First-principles data

Compound & System & Method & Mean length of its Si-Si bonds to the surface (before the kick) [Å] \\
\hline
Si(111), with one F on each top Si atom & recoil ejection of Si from the surface, kick along the outward normal to the Si atom, which has 4 Si-Si bonds to the surface and lies 2.36 Å below the highest atom, 1.15 nm² cell at 0 K & r²SCAN & 2.34 \\